vapor-phase conversion of MoOCl4 and GeH4 into MoH(O)Cl3 and GeH3Cl by exchange of ligands | ωB97X-D3(BJ) | length of the first reactant's molybdenum–chlorine bond undergoing reaction 2.27 Å | Mayer's bond order for the reacting molybdenum-chlorine bond in the first-listed reactant 1.09 | q_Hirshfeld(Mo) in the first reactant 0.82 e | separation between the Ge and H atoms of the second reactant's reacting bond 1.53 Å | Ge–H Mayer bond order in the second reactant (reacting bond) 0.96 | q(Ge) (Hirshfeld, second reactant) 0.24 e